Formula; Symmetry; Case; Functional; Remark; Result
2×1-reconstructed Si0.5Ge0.5(100) surface, one Cl per dimer atom; -; etch step Cl(g) → Cl (on the site's own Ge), with none of the surface's bonds parted, though Ge-Ge is stretched to 3.0 Å (the first reaction of Cl• near the Ge-Si dimer bond of (*Ge)2(*SiCl)GeCl), initial-state d(Ge–Cl) = 2.16 Å, d(Ge–Ge) = 2.44, 2.45 Å, d(Ge–Si) = 2.47 Å, 1.22 nm² surface cell; HSE06-D3(BJ)//r²SCAN+rVV10; "not checked against measurements; a structure isn't fully relaxed; its electronic state is in doubt; one random arrangement of the alloy; without the halogen atom's spin-orbit coupling"; energy change from the separated reactants to the product -1.26 eV
a Si vacancy with added 4 H near the interface of SiO2 on Si0.75Ge0.25(001) strained to Si; -; 3.5 Å into the Si0.75Ge0.25 from interface 1; DFT-HSE06; "one site in one model; a nearby site is lower; a lower state of another sort isn't counted; not checked against measurements"; binding energy (positive if bound) relative to 4 separate atoms of interstitial H 8.3 Å into the Si0.75Ge0.25 (Fermi level at the CBM of Si0.75Ge0.25) 6.63 eV
dissociation of adsorbed Al(N(CH3)2)Cl into adsorbed Al(N(CH3)2) and adsorbed Cl on the Al-terminated Ni2Al3(10-11) surface; -; -; harmonic transition-state theory on RPBE//rev-vdW-DF2; -; "log10 k_fwd (s⁻¹) at 200 °C 6.2; log10 k_fwd (s⁻¹) at 300 °C 7.3; log10 k_fwd (s⁻¹) at 400 °C 8.1; log10 of the backward rate constant in site⁻¹ s⁻¹ at 300 °C and unit coverages 8.1"
hydroxylated monoclinic HfO2(001), with 7.6 bridging OH per nm²; -; "reaction O-H* + O-Ta(NtBu)(NEt2)2* → (O)2Ta(NtBu)(NEt2)* + HNEt2 (later ligand exchange; following O-H* + Ta(NtBu)(NEt2)3 → O-Ta(NtBu)(NEt2)2* + HNEt2; the grafted Ta is bonded to two O and one OH of the surface), 1.06 nm² cell"; r²SCAN+rVV10; charges from the smooth valence density; "Bader charge on the reacting Hf atom in the transition state 2.61 e; Bader charge on the reacting O atom in the transition state -1.35 e; Bader charge on the reacting H atom in the transition state 0.61 e; Bader charge on the reacting Ta atom in the transition state 2.55 e; Bader charge on the reacting N atom in the transition state -1.26 e"
NbN; P-6m2; Ag_i defect; optB86b-vdW on r²SCAN geometries; "not checked against measurements; a lower, disordered structure isn't counted"; E_sol(Ag) vs. bulk Ag 13.24 eV
H abstraction from adsorbed SiHOC(CH3)(CHC(CH3)(O)), giving SiOC(CH3)(CHC(CH3)(O))* + H*, on Ir(100); -; -; rev-vdW-DF2; "this method missed its lab check; the barrier may be far too high, as the top wasn't joined to the reactant; no saddle, as the path falls straight to the products"; E_max(proposed path) − E(adsorbed reactant) 0.53 eV
the gas-phase protolysis Pt(CH3)Cl(CO)2 + HCl → PtCl2(CO)2 + CH4; -; -; transition-state theory with Eckart tunneling on ωB97M-V//ωB97X-D3(BJ); this method missed its lab check on rates; "log10 of the per-collision reaction probability at 100 °C in the high-pressure limit -22.1; log10 of the per-collision reaction probability at 200 °C in the high-pressure limit -18.3; log10 of the per-collision reaction probability at 300 °C in the high-pressure limit -15.8; log10 of the per-collision reaction probability at 400 °C in the high-pressure limit -14.0"
AlN; -; Au_Al defect, charge -1, spin 1/2, about C3v symmetry, nucleus: Al with 4 N at 1.89 to 1.91 Å, 4.96 Å from the atom with the most spin; PBEsol on HSE06 geometries; the isotropic part lacks core polarization; "a_iso(²⁷Al) 13.8 MHz; ²⁷Al anisotropic hyperfine constant b (A∥ = a + 2b) 1.72 MHz"
W; Im-3m; randomly placed Cu atoms on W sites, 3.0 defects per 100 lattice sites; DFT-PBEsol; -; density of states at the Fermi level 0.48 states/(eV atom)
decomposition of adsorbed Mo(C6H6)(CO)3 to adsorbed Mo(C6H6)(CO)2 and CO over the molybdenum (110) surface with 9.1 preadsorbed CO per square nanometer; -; A = 1.75 nm²; RPBE//rev-vdW-DF2; the barrier may be too high, as the path starts above the reactants' lowest state; "intrinsic activation energy of the surface step, from the adsorbed reactant 1.98 eV; ΔEa,app (covered − clean), with gas-phase reference states 3.03 eV"
initially bare Rh(111), after adsorbing 1.3 S per nm²; -; removal of one surface atom as Rh(g), 0.75 nm² cell; RPBE//r²SCAN+rVV10; "not checked against measurements; an upper bound; its electronic state is in doubt; r2SCAN+rVV10's magnetism here may be an artefact"; removal energy at the easiest site found, with any ligands taken from the surface 6.51 eV
HfO2 (polar orthorhombic Pca2₁) doped with Sc on 12.5% of the cation sublattice and charge-balanced by vacancies on 3.12% of O sites; -; (111) film, +2% biaxial strain, Hf28Sc4O62 SQS cell, homogeneous polarization switching via Pbcm with O crossing the cation planes; DFT-PBEsol; "the same calculation in r2SCAN+rVV10 missed its lab check; real films switch at far lower fields"; "intrinsic coercive field from the maximum slope of the switching path, forward 17.5 MV/cm; intrinsic coercive field from the maximum slope of the switching path, backward 18.1 MV/cm"
adsorbate-free Co(0001) surface; -; ordered monolayer of the carboxylic acid C12H22O2 (R-COOH → RCOO* + ½ H2, R = undec-10-enyl), Γ = 5.44 molecules nm⁻², 2/cell; rev-vdW-DF2; "not checked against measurements; uncertain by about 0.2 μB"; change in slab spin moment due to the molecular overlayer (ferromagnetic state) -0.1 μB per molecule
amorphous Al3O3N; -; reaction Al-O + NH3 → Al-NH2 + H-O of one molecule with one Al-O bond, at one 1.86 Å bond picked as typical, with the attacked Al bonded to 5 O and 1 N, and the leaving O to 3 Al at angles of 129° and 140° to the bond; transition-state theory on r²SCAN+rVV10; "not checked against measurements; a learned potential made the glass; other bonds change too; the search is unsure in glasses with a metal; rough, as the saddle's unstable mode wasn't resolved; includes a lasting rearrangement of the glass; no tunnelling or back reaction"; "log10 of the rate in s⁻¹, normalized per bond, at the equilibrium gas loading for 1 bar and 400 °C -22.7; log10 of the rate in s⁻¹, normalized per bond, at the equilibrium gas loading for 1 bar and 900 °C -11.4"
hexagonal CdS; -; Pt_Cd defect, atoms exchanged with reservoirs of the pure elements; DFT-HSE06; "a hybrid suits this metal reservoir poorly; not checked against measurements"; "defect formation energy E^f for a mid-gap Fermi level 2.70 eV; thermodynamically stable charge state at EF = E_VBM + Eg/2 0.00 e; formation energy in the +1 charge state with the Fermi level at the valence band maximum 1.91 eV; formation energy in the 0 charge state with the Fermi level at the valence band maximum 2.70 eV; formation energy in the -1 charge state with the Fermi level at the valence band maximum 4.46 eV"
bare TiN(100) slab; -; one impact of a neutral 50 eV Ar atom, normal impact on a slab at 0 K, aimed 0.1 Å off center in the widest gap between top atoms, with top N atoms 1.40 and 1.58 Å off the incident axis, signed depth from the topmost host atom, negative outward; r²SCAN molecular dynamics; one trajectory, not a mean; "kinetic energy of the target slab 0.8 fs into the simulation 0.00 eV; kinetic energy of the target slab 5 fs into the simulation 0.00 eV; kinetic energy of the target slab 9.2 fs into the simulation 0.00 eV; kinetic energy of the target slab 13.4 fs into the simulation 0.02 eV; kinetic energy of the target slab 17.8 fs into the simulation 0.51 eV; kinetic energy of the target slab 22.8 fs into the simulation 4.01 eV"
amorphous Ga2O3; -; "O atom (bonded to 3 Ga; 3.87 Å from the defect) at interstitial H (charge -1; as H on metal; nearest metals Ga at 1.6 Å, Ga at 2.0 Å, Ga at 2.7 Å, Ga at 2.9 Å and Ga at 2.9 Å)"; LAK on r²SCAN geometries; "such values missed their lab check; a learned potential made the glass; usually not the lowest form at this charge"; C_Q(¹⁷O) 3.87 MHz
a regular Ga-O bond near the interface of amorphous SiO2 on β-Ga2O3(-201); -; 0.0 Å into the β-Ga2O3 from interface 1, total charge 0, reaction: Ga-O + H2O → Ga-OH + H-O; r²SCAN+rVV10; "one path at one site in one model; the bonds that change differ from those named; not checked against measurements"; "forward barrier height 0.41 eV; Ea,rev 0.81 eV; reaction energy, ΔE -0.40 eV"
fluorinated bixbyite-type Y2O3(111) with 3.1 F atoms/nm² in bridge sites; -; "surface O atom (bonded to 3 Y, and to Si of the adsorbate; 0.2 Å below the adsorbate-free surface's top heavy atom) beside reacted SiMe3Cl (split into C3H9Si (on O) and Cl (on Y)), θ = 0.52 nm⁻²"; PBEsol ΔSCF on r²SCAN+rVV10 geometries; "its lab check passed, but had no case like this; other products may be lower"; "O 1s binding energy (referenced to the vacuum level of the adsorbate-free surface, calibrated to one measured line) 535.99 eV; O 1s binding energy shift relative to the substrate peak 1.77 eV"
ordered Hf0.5Zr0.5O2; Pc; Ti_Hf-La_Zr pair, polar orthorhombic phase, Hf and Zr in alternate (001) planes, charge -2, spin 1/2, about C1 symmetry, nucleus: Hf with 7 O at 2.04 to 2.23 Å, 3.49 Å from the atom with the most spin; r²SCAN on HSE06 geometries; -; net unpaired spin inside the atomic Voronoi polyhedron 0.002 electrons
F_i defect in amorphous Ga-Zn oxide, cation ratio Ga:Zn = 1:1; -; site where it relaxes to a fluoride ion in the -1 charge state, d(F–Zn) = 2.01, 2.03, 2.43 Å, EF = EC, μ_F = ½E(F2); DFT-HSE06; "a learned potential made the glass; not checked against measurements; one site in one model; includes a lasting rearrangement of the glass"; formation energy at charge -1 -4.21 eV
amorphous In-Ga-Zn oxide (In:Ga:Zn = 2:3:1); -; "Ga atom (bonded to 5 O; 3.26 Å from the defect) at an O vacancy with one H 5.5 Å away (charge +1; as H on metal; the missing O was bonded to 1 In and 2 Ga; the metals nearest to the vacant site are Ga at 1.8 Å, Ga at 2.1 Å, In at 2.3 Å, Ga at 2.8 Å and Ga at 3.3 Å)"; DFT-r2SCAN; "such values missed their lab check; a learned potential made the glass"; "⁷¹Ga C_Q 16.7 MHz; quadrupole asymmetry parameter η 0.64"
reactant complex of the gas-phase ligand exchange NbH3Cp2 + Zn(C2H5)2 → NbH2(C2H5)Cp2 + ZnH(C2H5); -; multiplicity: singlet; ωB97X-D3(BJ); -; "scissile Nb–H bond distance 1.75 Å; Nb–H Mayer BO (bond cleaved in the reaction) 0.73; scissile Zn–C bond distance 2.00 Å; Zn–C Mayer BO (bond cleaved in the reaction) 0.94; Nb-C bond distance (bond that forms during the reaction) 4.23 Å; MBO(Nb–C) for the bond formed during the reaction 0.00"
gaseous ZnCl2(OH2); -; name: aquadichlorozinc; binary-encounter-Bethe (BEB) theory on G0W0 levels//ωB97X-D3(BJ); not checked against measurements; "ionization rate constant Kiz for Maxwellian electrons at Te = 2 eV 2.4e-16 m³/s; ionization rate constant Kiz for Maxwellian electrons at Te = 3 eV 2.3e-15 m³/s; ionization rate constant Kiz for Maxwellian electrons at Te = 5 eV 1.6e-14 m³/s; ionization rate constant Kiz for Maxwellian electrons at Te = 10 eV 8.2e-14 m³/s"
α-Al2O3; -; V_Al-Y_Al pair, most stable geometry for each charge state; DFT-r2SCAN; not checked against measurements; "lowest eigenvalue of the elastic dipole tensor in charge state -1, with the Fermi level at the VBM (positive for lattice expansion) 15.4 eV; intermediate principal value of the elastic dipole tensor (positive = expansive) for charge state -1, Fermi level at the VBM 26.5 eV; elastic dipole tensor, max. principal value (q = -1, EF at VBM, > 0 for expansion) 34.1 eV"
4H-SiC; P6_3mc; N_i-N_C pair, at the k site of the C sublattice, magnetization 1 μB (charge state +1) and 0 μB (charge state 0), metastable geometry in charge state 0; DFT-HSE06; it has rearranged away from the named sites; "E(+/0) - E_VBM 1.53 eV; E_CBM - E(+/0) 1.62 eV"
HCl-induced splitting of Y(OH)2(H2O)-OY(OH)2(H2O) (Y2O3 model cluster) at its Y–O bond under aqueous conditions; -; 3 additional explicit water molecules, 1 M preassociated etchant, incoming ligand binds to the metal first; B3LYP-D4/C-PCM; "this method missed its lab check; the metal has fewer neighbors than in many solids, so may react far more easily than its film; the metal may hold too few waters; ωB97M-V's barriers on metals are below measured ones; forms with a further bridge, which can be much lower, were left out"; ΔG at 25 °C from the lower to the upper of the two points defining the ωB97M-V barrier 44.4 kJ/mol
Zn_3 on β-Mo2N-structured tetragonal W2N(001), bare surface; -; unreacted with the surface; DFT-PBEsol; "the same calculation in r2SCAN+rVV10 missed its lab check; the surface is metastable, as it has a lower form"; energy of the heaped or upright form relative to the flat-lying form 1.70 eV
adsorbed Pd monomer on ML 1T-HfS2; -; -; r²SCAN+rVV10; -; "minimum adatom–S distance at the TS of the lowest-barrier hop 2.29 Å; perpendicular height at the transition state for the most favourable hop, referenced to the clean surface's highest atom 1.11 Å; Bader charge at the saddle point for the most favorable hop 0.08 e; Hirshfeld spin moment (absolute value) of the diffusing adatom at the top of the lowest hopping barrier 0.00 μ_B"
amorphous Ta2O5 with 4.7 OH per nm²; -; S atom (bonded to H and C, and to Ta of the surface) of intact adsorbed EtSH, coverage 0.79 per nm²; PBEsol ΔSCF on r²SCAN+rVV10 geometries; "its lab check passed, but had no case like this; one small patch, and a learned potential made the glass; the surface is metastable, as it has a lower form"; S 2p3/2 binding energy (referenced to the vacuum level of the adsorbate-free surface, calibrated to one measured line) 168.49 eV
the aqueous cleavage of the Si-B bond of SiH2(OH)-BH3⁻ (a cluster model of boron-doped silicon) by water (helped by H3PO4); -; 3 further explicit waters, etchant at 1 mol/L, direct path with no adduct; ωB97M-V/SMD//B3LYP-D4; this method missed its lab check; "ΔE‡_elec(gas) contribution to ΔG‡ (25 °C) -112.4 kJ/mol; solvation part of ΔG_act (continuum model, T = 25 °C) 134.3 kJ/mol; ZPE part of the Gibbs barrier (25 °C) 5.6 kJ/mol; thermal enthalpy contribution to ΔG‡ at 25 °C -2.6 kJ/mol; entropy term (-TΔS) of the free energy barrier at 25 °C 54.9 kJ/mol"
a single Co adatom on Al(111) with Ag in a quarter of its top layer; -; -; DFT-PBEsol; "the same calculation in r2SCAN+rVV10 missed its lab check on metal adatoms; the adatom is metastable, as it's lower once it enters or rearranges the surface; functionals disagree on its spin; the added element's arrangement is assumed"; energy change on adsorbing an isolated atom on the surface (negative if bound) -4.169 eV